SrHfSiO₅ (C2/c) / HSE06 / calculated VBM–CBM gap 6.5 eV
Ba₃ZrO₅ (Cm) / HSE06 / calculated VBM–CBM gap 4.5 eV
CaB₂O₄ (I4̄) / HSE06 / calculated VBM–CBM gap 8.7 eV
RbAuO₂ (Pmn2₁) / r²SCANh / calculated VBM–CBM gap 2.4 eV
Zr₂RhIn₈ (P4/mmm) / r2SCAN / calculated VBM–CBM gap 0.0 eV
RbSb (P3₁21) / HSE06 / calculated VBM–CBM gap 1.4 eV; vs experiment: RbSb (P212121): band gap 0.88 eV
O₃N₂H₆S (R3) / r²SCAN+D4 / calculated VBM–CBM gap 4.8 eV
CsZn₄AsP₂ (P4/mmm) / HSE06 / calculated VBM–CBM gap 0.9 eV
Pt₂Al₃ (P3̄m1) / r2SCAN / calculated VBM–CBM gap 0.0 eV
SbOF (Pmn2₁) / PBE / calculated VBM–CBM gap 2.8 eV
CuNi₂Sb₂O₆(OH)₄ (P2₁/c) / HSE06 / calculated VBM–CBM gap 3.5 eV
CaCdMn₂O₆ (Pmn2₁) / HSE06 / calculated VBM–CBM gap 2.1 eV
cubic Rb₂KLuF₆ / r2SCAN / calculated VBM–CBM gap 5.8 eV
Ac₂CoMnO₆ (P6₃mc) / r²SCAN+U / calculated VBM–CBM gap 1.9 eV
NaLaTa₂O₇ (I4̄m2) / HSE06 / calculated VBM–CBM gap 3.9 eV